PBEsol predicts that diffusion of the pair of substitutional Si and a vacancy on Ta sites along the Σ7 (21-30) twin boundary in WC-type TaN (remark: not checked against measurements; not relaxed in its magnetic state) has a segregation energy referenced to the identical defect in bulk TaN (negative values favor segregation) of -1.50 eV.